Computed values

At the HSE06 on r²SCAN geometries level, an O atom (bonded to 1 In and 2 Ga; 3.16 Å from the defect) at interstitial H (charge +1; as a hydroxyl; nearest metals Ga at 2.4 Å, Ga at 2.8 Å, Ga at 2.8 Å, Zn at 2.8 Å and Ga at 2.9 Å) in amorphous phase of In-Ga-Zn-O with 1:2:1 cation stoichiometry (remark: such values missed their lab check; a learned potential made the glass; includes a lasting rearrangement of the glass) shows a ¹⁷O C_Q of 5.97 MHz.

At the LAK on r²SCAN geometries level, an O atom (bonded to 1 In and 3 Zn; 3.05 Å from the defect) at an O vacancy (charge +2; the missing O was bonded to 2 In and 2 Zn; nearest metals Zn at 2.1 Å, In at 2.3 Å, In at 2.3 Å, Zn at 2.4 Å and Zn at 3.5 Å) in amorphous In-Ga-Zn oxide (In:Ga:Zn = 2:1:3) (remark: such values missed their lab check; a learned potential made the glass) shows a ¹⁷O C_Q of -2.29 MHz.

At the LAK on r²SCAN geometries level, an O atom (bonded to 2 In and 1 Ga; to 3 In and 1 Ga without the defect; 2.70 Å from the defect) at an O vacancy (charge +2; the missing O was bonded to 1 In and 2 Ga; nearest metals Ga at 2.1 Å, Ga at 2.2 Å, In at 2.3 Å, Ga at 3.2 Å and In at 3.5 Å) in a-InGaO (In:Ga = 2:1) (remark: such values missed their lab check; a learned potential made the glass) shows a ¹⁷O C_Q of 4.56 MHz.

At the r2SCAN level, an O atom (bonded to 1 Ga and 2 Zn; 3.12 Å from the defect) at an O vacancy holding one H (charge +1; as H on metal; the missing O was bonded to 1 Ga and 3 Zn; nearest metals Zn at 1.7 Å, Zn at 2.1 Å, Ga at 2.7 Å, Zn at 2.7 Å and Ga at 3.5 Å) in amorphous phase of In-Ga-Zn-O with 1:3:6 cation stoichiometry (remark: such values missed their lab check; a learned potential made the glass) shows a ¹⁷O C_Q of 3.56 MHz and a quadrupolar asymmetry parameter ηQ of 0.53.

At the HSE06 on r²SCAN geometries level, an O atom (bonded to 3 In; 2.87 Å from the defect) at interstitial H (charge +1; as a hydroxyl; nearest metals In at 2.6 Å, In at 2.6 Å, In at 2.6 Å, In at 2.8 Å and In at 3.2 Å) in amorphous In-Ga oxide (In:Ga = 3:1) (remark: such values missed their lab check; a learned potential made the glass; includes a lasting rearrangement of the glass) shows a ¹⁷O C_Q of 4.98 MHz.

According to r2SCAN, an O atom (bonded to 2 In and 1 Ga; 2.71 Å from the defect) at interstitial H (charge +1; as a hydroxyl; nearest metals Zn at 2.3 Å, Ga at 2.6 Å, In at 2.6 Å, In at 2.7 Å and Ga at 2.9 Å) in amorphous In-Ga-Zn oxide (In:Ga:Zn = 2:3:1) (remark: such values missed their lab check; a learned potential made the glass) has a ¹⁷O C_Q of 4.94 MHz and a quadrupolar asymmetry parameter ηQ of 0.43.

According to LAK on r²SCAN geometries, an O atom (bonded to 2 Ga and 1 Zn at 1.84 to 1.97 Å) in a-GaZnO (Ga:Zn = 1:1) (defect-free, melt-quenched sample 7) (remark: such values missed their lab check; a learned potential made the glass) has a ¹⁷O C_Q of 4.25 MHz.

According to r2SCAN, an O atom (bonded to 2 Ga and 1 Zn; 3.47 Å from the defect) at an O vacancy holding one H (charge +1; as H on metal; the missing O was bonded to 2 Ga and 2 Zn; nearest metals Zn at 1.9 Å, Ga at 1.9 Å, Zn at 2.4 Å, Ga at 2.4 Å and Zn at 3.4 Å) in a-GaZnO (Ga:Zn = 2:1) (remark: such values missed their lab check; a learned potential made the glass) has a ¹⁷O C_Q of 5.02 MHz and a quadrupolar asymmetry parameter ηQ of 0.21.

According to HSE06 on r²SCAN geometries, an O atom (of a hydroxyl; neighbours Ga at 1.82 Å (which has 4 O), Zn at 1.99 Å (4 O); H at 1.000 Å; 1.0 Å from the defect) at interstitial H (charge -1; as a hydroxyl; nearest metals Ga at 2.3 Å, Zn at 2.4 Å, In at 2.9 Å, Zn at 3.1 Å and In at 3.3 Å) in amorphous phase of In-Ga-Zn-O with 2:1:2 cation stoichiometry (remark: such values missed their lab check; a learned potential made the glass; the structure isn't a minimum in HSE06; metals trap two of the electrons, and in HSE06 such forms are almost never as stable as charge +1; includes a lasting rearrangement of the glass) has a ¹⁷O C_Q of 6.75 MHz and a quadrupolar asymmetry parameter ηQ of 0.43.

According to HSE06 on r²SCAN geometries, an O atom (neighbours Ga at 1.86 Å (which has 4 O), Zn at 1.93 Å (4 O), In at 2.13 Å (3 O); 2.64 Å from the defect) at an O vacancy (charge 0; the missing O was bonded to 1 In and 2 Zn; nearest metals Zn at 1.6 Å, Zn at 1.7 Å, In at 1.8 Å, Zn at 2.8 Å and In at 3.0 Å) in amorphous In-Ga-Zn oxide (In:Ga:Zn = 1:1:4) (remark: such values missed their lab check; a learned potential made the glass) has a ¹⁷O C_Q of 4.42 MHz and a quadrupolar asymmetry parameter ηQ of 0.73.

At the HSE06 on r²SCAN geometries level, an O atom (bonded to 1 In and 2 Ga; 3.20 Å from the defect) at an O vacancy (charge 0; the missing O was bonded to 2 In and 1 Ga; nearest metals In at 1.8 Å, Ga at 1.8 Å, In at 2.5 Å, Ga at 3.6 Å and Ga at 3.6 Å) in a-InGaO (In:Ga = 1:2) (remark: such values missed their lab check; a learned potential made the glass) shows a ¹⁷O C_Q of -4.25 MHz.

At the HSE06 on r²SCAN geometries level, an O atom (bonded to 4 Zn; 2.94 Å from the defect) at an O vacancy (charge +2; the missing O was bonded to 1 Ga and 3 Zn; nearest metals Zn at 2.1 Å, Zn at 2.3 Å, Ga at 2.9 Å, Zn at 2.9 Å and Zn at 3.4 Å) in amorphous In-Ga-Zn oxide (In:Ga:Zn = 1:1:2) (remark: such values missed their lab check; a learned potential made the glass) shows a ¹⁷O C_Q of -1.23 MHz.